Computed values

- bare Co(0001) surface, S atom (bonded to 2 H, and to 2 Co of the surface) of intact adsorbed H2S, surface coverage 1.19 nm⁻²: RPBE ΔSCF on r2SCAN+rVV10 geometries (remark: not checked against measurements; at best metastable, as a reacted form is lower) S 2p3/2 BE shift from S with 2 bonded H neighbors in H2S vapor (WF of the adsorbate-free surface added) -1.44 eV
- bare Pd(111) surface, S atom (bonded to H and C, and to 2 Pd of the surface) of intact adsorbed EtSH, surface coverage 0.95 nm⁻²: PBEsol ΔSCF on r2SCAN+rVV10 geometries (remark: not checked against measurements) core-level S 2p3/2 binding-energy shift (relative to S bonded to H and C in gaseous EtSH, after adding the adsorbate-free surface's work function) -0.18 eV
- bare NiSi(010), in the setting Pnma, whose b is the shortest axis, S atom (in C4H9S; bonded to C, and to 2 Si of the surface) of reacted BuSH (split into C4H9S (on Si) and H (on Si)), coverage 0.89 per nm²: PBEsol ΔSCF on r2SCAN+rVV10 geometries (remark: not checked against measurements; the thin slab distorts; the surface is metastable, as it has a lower form; other products may be lower) core-level S 2p3/2 binding-energy shift (relative to S bonded to H and C in gaseous BuSH, after adding the adsorbate-free surface's work function) -1.56 eV